| Crystal | Space group | Case | Theory | Remark | Result |
|---|---|---|---|---|---|
| α-cristobalite SiO2(101) surface with a single-silanol density of 4.9 nm⁻² | - | reaction O-H* + Mo(NtBu)2(NMe2)2 → O-Mo(NtBu)2(NMe2)* + HNMe2 (first ligand exchange), periodic surface cell, 1.63 nm² | HSE06-D3(BJ)//r2SCAN+rVV10 | r2SCAN+rVV10 missed its lab check on barriers; no saddle was found; the barrier from the intact adsorbed state is unknown | energetic span of the reaction path, desorption included (largest rise from any state to a later one) 0.33 eV |
| (010) surface of fluorinated β-Ga2O3, 11.6 F atoms/nm² | - | reaction GaI* + 2 F* → Ga vacancy + GaF2I(g) at a top Ga atom (originally bonded to 3 F and 2 O), 1.37 nm^2 surface supercell | RPBE//r2SCAN+rVV10 | not checked against measurements; the surface is metastable, as it has a lower form | ΔE_des of the etch product 2.06 eV |
| Sc-doped layered hexagonal AlN (50% of cation sites, layers held flat) | - | lattice-matched in plane to wurtzite (0001), biaxially strained by 0%, one SQS supercell (Al24Sc24N48) | HSE06 on r2SCAN+rVV10 geometries | not checked against measurements | total energy relative to the wurtzite-structure film 77.1 meV per formula unit |
| Ni2Al3 | P-3m1, trigonal | (01-11) facet, outer planes as cut: Al/Al/Ni/Al at depths of 0.0/1.1/1.4/1.9 Å, axes: 4.0 × 4.0 × 4.9 Å | optB88-vdW//rev-vdW-DF2 | not checked against measurements | work function 4.69 eV |